{"formula": "YIr2B2 (010) surface", "sg": "Fddd, no. 70", "case": "6.9 Å thin film", "xc": "r2SCAN", "density of states within about 0.2 eV of the Fermi level [states/eV per atom]": 0.459}
{"formula": "Sc8Te", "sg": "P-62m", "case": "(10-10) surface, 14.5 Å film", "xc": "HSE03", "density of states within about 0.2 eV of the Fermi level [states/eV per atom]": 0.914}
{"formula": "Sn2Te3", "sg": "R-3m, no. 166", "xc": "rVV10", "density of states within about 0.2 eV of the Fermi level [states/eV per atom]": 0.608}
{"formula": "Rh2Ni3", "case": "film with its surfaces parallel to the (0001) planes, around 10 Å thick, {111} surface in the parent cubic setting, substitutional Co on the outermost Ni sites", "xc": "LDA", "density of states within about 0.2 eV of the Fermi level [states/eV per atom]": 1.386, "spin polarisation near the Fermi level [%]": -24.17, "largest spin moment on one atom [μB]": 1.973}
{"formula": "Co5Cu", "sg": "P-6m2, no. 187", "xc": "HISS", "remark": "doubtful: the run may have ended in a false, metastable or unconverged electronic or spin state", "density of states within about 0.2 eV of the Fermi level [states/eV per atom]": 0.390, "spin polarisation near the Fermi level [%]": -49.58, "largest spin moment on one atom [μB]": 2.101}
{"formula": "Mg2La8In (001) surface", "sg": "C2/m, no. 12", "case": "22.8 Å thin film", "xc": "HSE06", "density of states within about 0.2 eV of the Fermi level [states/eV per atom]": 0.888}
{"formula": "LaRhGe", "sg": "P63/mmc", "xc": "optB88-vdW", "density of states within about 0.2 eV of the Fermi level [states/eV per atom]": 0.900}
{"formula": "Rh2Pt3 (110) surface", "sg": "I4/mmm, no. 139", "case": "7.7 Å thin film", "xc": "PBEsol", "density of states within about 0.2 eV of the Fermi level [states/eV per atom]": 1.641}